First-principles data

amorphous Te₀.₆₇Ge₀.₂₂Si₀.₁₁
functional: HSE06
remark: a learned potential made the glass
computed Eg excluding tail states: 1.380 eV

amorphous In₀.₅₆Sn₀.₂₆Si₀.₁₈O₁.₇₂
functional: r2SCAN+rVV10
remark: a learned potential made the glass
high-frequency dielectric constant ε∞: 3.92
static dielectric constant: 13.9

amorphous Se₀.₇₈In₀.₁₄Sn₀.₀₈
functional: r2SCAN+rVV10
remark: a learned potential made the glass
density (d): 4.953 g/cc
tensile modulus: 20.945 GPa
mean coordination number: 2.877
average distance between bonded atoms: 2.585 Å
formation energy per atom: -0.224 eV per atom

amorphous Si₀.₈₉B₀.₁₁O₁.₉₄
functional: r²SCAN
remark: a learned potential made the glass
static dielectric constant: 3.633